Calculated properties

quartz (SiO2) in #154, aluminum–lithium complex (Al_Si–Li_i), charge 0, atom: Al with 4 O at 1.70 to 1.77 Å and 1 Li at 2.60 Å, part of the defect; HSE06 ΔSCF on r²SCAN geometries (remark: such values missed their lab check, which had only other elements); Al 2p XPS chemical shift vs. Al on the Si site (q = -1) 1.37 eV
zinc-blende ZnSe in F-43m, Li on Zn's site next to a vacancy of Se, charge -1, C3v symmetry, local vibrational mode: the only one, 2-fold degenerate; PBEsol at r²SCAN's lattice (remark: the structure may be metastable in r2SCAN); harmonic vibrational frequency (64-site supercell, single k-point) 370 cm⁻¹